First-principles data

transfer of CH3N(CH2)CH2CH2N(CH3)CH3 from adsorbed Co(CH3N(CH2)CH2CH2N(CH3)CH3) onto the Si-terminated CoSi2(111) surface leaving Co as an adatom by optB88-vdW//rev-vdW-DF2 (remark: this method puts whole depositions too far uphill) → energy change of the surface reaction, each species adsorbed on its own 0.35 eV
CO2* → CO* + O* on the Si-terminated (10-11) surface of hexagonal MoSi2 by r2SCAN+rVV10//rev-vdW-DF2 (remark: not checked against measurements) → energy change of the surface reaction, each species adsorbed on its own -1.07 eV
decomposition of chemisorbed or physisorbed Ti(NH2)I to surface-bound Ti(NH2) and I on N/Ti-terminated TiN(100) by optB88-vdW//rev-vdW-DF2 (remark: this method puts whole depositions too far uphill) → energy change of the surface reaction, each species adsorbed on its own 1.39 eV
dissociation of adsorbed Al(N(CH3)2) into adsorbed Al and adsorbed N(CH3)2 on Al/Ir-terminated IrAl(110) by RPBE//rev-vdW-DF2 (remark: this method puts whole depositions too far uphill) → energy change of the surface reaction, each species adsorbed on its own 1.48 eV
the reaction SiH3SiH2SiH2* → SiH2SiH2* + SiH3* on Si-terminated ZrSi2(021) (axes c < a < b) by optB88-vdW//rev-vdW-DF2 (remark: not checked against measurements) → energy change of the surface reaction, each species adsorbed on its own -1.49 eV
the reaction AlH(CH3)2I* + TaI4* → Ta(CH3)I4* + AlH(CH3)I* on Al-terminated Al3Ta(110) by optB88-vdW//rev-vdW-DF2 (remark: this method puts whole depositions too far uphill) → energy change of the surface reaction, each species adsorbed on its own 0.73 eV
reaction Ir(C2H4)2(Cp)* + O* → Ir(C2H4)2* + cyclo[CH(O)CHCHCHCH]* on Ir(211) by RPBE//rev-vdW-DF2 (remark: this method puts whole depositions too far uphill) → energy change of the surface reaction, each species adsorbed on its own -1.55 eV
Ru (0001), bare, reaction Ru(tmm)(CO)3 → Ru(tmm)(CO)2* + CO* (Ru(tmm)(CO)3 = tricarbonyl(trimethylenemethane)ruthenium) at a full inhibitor layer of butylamine (bound by BuNH2 → C4H10N* + ½ H2; 2.5 per nm²), 1.57 nm² supercell by optB88-vdW//r2SCAN+rVV10 (remark: not checked against measurements; the inhibitors move aside, over an unknown barrier) → ΔE, separated reactants → adsorbed products -2.73 eV
Cl-transfer step from adsorbed BHCl2 to the Mo(110) surface, BHCl2* → BHCl* + Cl* by RPBE//rev-vdW-DF2 (remark: not checked against measurements) → energy change of the surface reaction, each species adsorbed on its own -0.92 eV
splitting of surface-bound SiFI into surface-bound SiI and one fluorine adatom on the silicon/titanium-terminated (131) face of C54 TiSi2 (a-axis shortest, c-axis longest) by RPBE//rev-vdW-DF2 (remark: not checked against measurements; the surface itself rearranges) → energy change of the surface reaction, each species adsorbed on its own 0.10 eV
F-transfer step from adsorbed SiF4 to the W(110) surface, SiF4* → SiF3* + F* by RPBE//rev-vdW-DF2 (remark: not checked against measurements) → energy change of the surface reaction, each species adsorbed on its own -0.38 eV
Si(110), with one H on each top Si atom, reaction SiH4 → SiH3* + H* (opening one of the surface's Si-Si bonds), 1.25 nm² cell by optB88-vdW//r2SCAN+rVV10 (remark: not checked against measurements) → ΔE, separated reactants → adsorbed products 0.86 eV